Simulation summary

Task: estimate the optB88-vdW//rev-vdW-DF2 result for CH2 adsorbed on Ru(0001) precovered with 0.6 cymene per nm² (1.59 nm² cell, cymene: p-cymene) (remark: the same calculation in rev-vdW-DF2 missed its lab check on clean surfaces; the clean surface's cell may differ in width).
Answer: adsorption energy difference from the bare surface (positive if weaker) 0.05 eV

Task: estimate the r2SCAN+rVV10//rev-vdW-DF2 result for (CH3)3CN-precovered Mo(110) (2.9 (CH3)3CN per nm²) with adsorbed CH2OH (lateral cell area: 1.75 nm²) (remark: the same calculation in rev-vdW-DF2 missed its lab check on clean surfaces; the clean surface's cell may differ in width).
Answer: adsorption energy difference from the bare surface (positive if weaker) 0.26 eV

Q: What does r2SCAN+rVV10//rev-vdW-DF2 give for Rh(acac)(cod) adsorbed on Rh(211) precovered with 4.5 Si per nm² (1.78 nm² cell, acac: acetylacetonate, cod: 1,5-cyclooctadiene) (remark: the same calculation in rev-vdW-DF2 missed its lab check on clean surfaces; the clean surface was searched harder than the layer; the slab's lower magnetic state isn't used; it binds differently on the clean surface)?
A: The adsorption energy difference from the bare surface (positive if weaker) is 0.24 eV.